Calculated properties

Calculations on antiperovskite Ni3CdN with LDA yield a volumetric mass density of 9.48 g/cm3, an energy relative to competing phases of -120 meV atom⁻¹ and an electronic density of states at the Fermi level N(EF) of 0.52 per eV per atom. Calculations on hexagonal Zn2TiON2 in #186 with r2SCAN yield a volumetric mass density of 5.18 g/cm3, an energy relative to competing phases of -2 meV atom⁻¹ and a crystal binding energy relative to isolated atoms of 4.60 eV per atom. Calculations on La2MoN3 in Immm with r2SCAN yield a volumetric mass density of 7.26 g/cm3, an energy relative to competing phases of 39 meV atom⁻¹, a crystal binding energy relative to isolated atoms of 5.91 eV per atom and an electronic density of states at the Fermi level N(EF) of 0.45 per eV per atom. Calculations on GdGa4 in Imma with r2SCAN yield a volumetric mass density of 7.66 g/cm3, an energy relative to competing phases of 36 meV atom⁻¹, a crystal binding energy relative to isolated atoms of 3.51 eV per atom and an electronic density of states at the Fermi level N(EF) of 0.33 per eV per atom. With r2SCAN, we obtain for tetragonal ordered ZnSe0.2S0.8 in #82 a volumetric mass density of 4.40 g/cm3 and a crystal binding energy relative to isolated atoms of 3.12 eV per atom. Calculations on orthorhombic Y2AlSi2 in #71 with r2SCAN yield a volumetric mass density of 4.26 g/cm3, a crystal binding energy relative to isolated atoms of 5.01 eV per atom and an electronic density of states at the Fermi level N(EF) of 0.466 per eV per atom. With r²SCANh, we obtain for cubic Pb8Zr7TiO24 in #221 a volumetric mass density of 8.08 g/cm3 and an energy relative to competing phases of 97 meV atom⁻¹. With r2SCAN, we obtain for MnCo in R-3m (no spin) a volumetric mass density of 9.32 g/cm3, a crystal binding energy relative to isolated atoms of 3.49 eV per atom and an electronic density of states at the Fermi level N(EF) of 1.652 per eV per atom. With r2SCAN, we obtain for LiV2F6 in P42/mnm a volumetric mass density of 3.69 g/cm3, an energy relative to competing phases of -22 meV atom⁻¹, a crystal binding energy relative to isolated atoms of 5.03 eV per atom and an electronic density of states at the Fermi level N(EF) of 0.31 per eV per atom. Calculations on tetragonal ordered Mg0.5Cd0.5Se in #115 with r²SCAN+rVV10 yield a volumetric mass density of 4.51 g/cm3, an energy relative to competing phases of 12 meV atom⁻¹ and a crystal binding energy relative to isolated atoms of 3.22 eV per atom. With r2SCAN, we obtain for In3SeS3 in I-43m a volumetric mass density of 5.30 g/cm3, an energy relative to competing phases of 71 meV atom⁻¹, a crystal binding energy relative to isolated atoms of 3.33 eV per atom and an electronic density of states at the Fermi level N(EF) of 0.27 per eV per atom. Calculations on η-Ti4Zn2N with r2SCAN yield a volumetric mass density of 5.79 g/cm3, an energy relative to competing phases of 83 meV atom⁻¹, a crystal binding energy relative to isolated atoms of 4.49 eV per atom and an electronic density of states at the Fermi level N(EF) of 0.69 per eV per atom.